trigonal W3SnS7Se in No. 156, As-for-S substitution (site 7 of 7), 1 in 21 | PET-OMAD-S (machine-learned potential) (remark: doubtful: it includes the strain energy of another functional's geometry) | ΔE_sub: 1.57 eV
tetragonal Co2PtTe4 in No. 141, Se-for-Te substitution, 1 in 16 | PBEsol | ΔE_sub: 0.00 eV
monoclinic In2GaAs3 in No. 6, C-for-As substitution (site 3 of 6), 1 in 12 | MACE-MPA-0 (machine-learned potential) | ΔE_sub: 2.64 eV
orthorhombic Ag2BiO3 in No. 34, P-for-O substitution (site 1 of 3), 1 in 12 | PBEsol | ΔE_sub: 1.96 eV
Mg2Cd2STe3 in P1, As substituting for Te (next to 3 Cd and 1 Mg), 1 in 12 | SG4 | ΔE_sub: 1.57 eV
tetragonal K2HgSnSe4 in No. 121, In-for-Hg substitution, 1 in 4 | mBEEF (remark: doubtful: it includes the strain energy of another functional's geometry) | ΔE_sub: -0.08 eV
stannite Cu2ZnGeS4 in No. 121, B-for-Ge substitution, 1 in 4 | PET-OMat-S (machine-learned potential) | ΔE_sub: 0.29 eV
tetragonal Mg2AgInTe4 in No. 121, Ge-for-In substitution, 1 in 4 | PBEsol | ΔE_sub: 1.23 eV
hexagonal CrRu3 in No. 187, Mo-for-Cr substitution, 1 in 9 | PBEsol | ΔE_sub: -0.06 eV
ZrAgIn2 in P4/mmm, Hf substituting for Zr, 1 in 8 | PBEsol (remark: doubtful) | ΔE_sub: 0.52 eV
rhombohedral TeO3 in No. 167, Sn-for-Te substitution, 1 in 8 | SCAN (remark: doubtful: it includes the strain energy of another functional's geometry) | ΔE_sub: 1.90 eV
hexagonal Zr2InN in No. 194, Bi-for-In substitution, 1 in 8 | HSE06 | ΔE_sub: 0.56 eV
tetragonal Sc10Ge4N3 in No. 139, C-for-N substitution (site 1 of 2), 1 in 6 | PBEsol | ΔE_sub: 2.37 eV
triclinic Mg2CdZn3Te6 in No. 1, Cu-for-Mg substitution (site 2 of 2), 1 in 4 | PBEsol | ΔE_sub: 2.06 eV
monoclinic Au3Ag2In3 in No. 12, Sn-for-In substitution (next to 4 Ag and 6 Au), 1 in 9 | MACE-MPA-0 (machine-learned potential) | ΔE_sub: 0.18 eV
MoSi2-type Au2Al in No. 139, Cd-for-Al substitution, 1 in 16 | SOGGA11 (remark: doubtful: it includes the strain energy of another functional's geometry) | ΔE_sub: 1.10 eV
wurtzite-stannite Cu2ZnSnS4, Pb-for-Sn substitution, 1 in 4 | r2SCAN+rVV10 (remark: doubtful: it includes the strain energy of another functional's geometry) | ΔE_sub: 0.90 eV
wurtzite-stannite Cu2CdGeS4, Bi-for-Ge substitution, 1 in 4 | r²SCAN | ΔE_sub: 1.56 eV
RuSi4P4 in P1, Sn substituting for Si (site 2 of 4), 1 in 16 | r²SCAN | ΔE_sub: 0.92 eV
orthorhombic PtPd2Al in No. 69, Sn-for-Al substitution, 1 in 8 | r²SCAN | ΔE_sub: 1.03 eV
Ga2AlSb3 in P31m, Te substituting for Sb (next to 4 Ga), 1 in 18 | SevenNet-0 (machine-learned potential) | ΔE_sub: -0.31 eV
trigonal Y3IrPd2Al3 in No. 157, Au-for-Pd substitution, 1 in 6 | PET-MAD-S 1.6 (machine-learned potential) | ΔE_sub: 0.02 eV
tetragonal ordered Hf0.5Ti0.5B2 in No. 119, Nb-for-Ti substitution, 1 in 9 | PET-OMat-S (machine-learned potential) | ΔE_sub: 0.57 eV
trigonal Ba3Hf2ZrO9 in No. 164, N-for-O substitution (next to 1 Hf and 1 Zr), 1 in 18 | PBEsol | ΔE_sub: 5.45 eV